compound; case; theory; remark; ¹⁷O QCC (C_Q) [MHz]
amorphous multicomponent oxide with In, Ga and Zn cations in a mole ratio of 1:1:2; O atom (bonded to 1 In, 1 Ga and 2 Zn at 1.85 to 2.31 Å), quenched structure 8, no defects; LAK on r2SCAN geometries; "such values missed their lab check; a learned potential made the glass"; -3.20
a-In-Zn-O (cation ratio In:Zn = 2:1); O atom (bonded to 4 In at 2.14 to 2.27 Å), quenched structure 5, no defects; LAK on r2SCAN geometries; "such values missed their lab check; a learned potential made the glass"; 1.42